Computed values

r2SCAN+rVV10 gives adsorbed HI on bare Ru(0001) (0.99 intact molecules per nm²) (remark: at best metastable, as a reacted form is lower in r2SCAN+rVV10) a Bader charge on the adsorbate (net, positive for electron loss) of 0.11 e and an adsorption-induced work function change of -0.66 eV.
rev-vdW-DF2 gives CH3CH(CH3)OH(ads) on PhEt/Mo(110) (PhEt coverage 1.7 nm⁻²) (1.75 nm² cell, PhEt: ethylbenzene) (remark: the search may have missed a lower arrangement of the layer) a Bader charge on the adsorbate (net) of -0.10 e, a work function change upon adsorption, ΔΦ of -0.21 eV and a highest harmonic vibrational frequency of the adsorbate of 3213 cm-1.